DFT results

A surface Ni atom (bonded to 4 Si, and to Cl and W of the adsorbate; 0.4 Å above the adsorbate-free surface's top heavy atom) beside reacted WCl6 (split into Cl4W (on Ni and Si) and 2 × Cl (on Si)) on pristine NiSi(010) in the Pnma setting with b as the smallest lattice parameter (coverage 0.89 per nm²) was studied in r2SCAN+rVV10 (remark: the thin slab distorts; the surface is metastable, as it has a lower form; other products may be lower), where its minimum bond distance r_min(Ni–Si) equals 2.28 angstrom, its longest Ni–Si bond length equals 2.40 angstrom, its length of the Ni-Cl bond to the adsorbed species equals 2.26 angstrom and its length of the Ni-W bond to the adsorbed species equals 2.72 angstrom.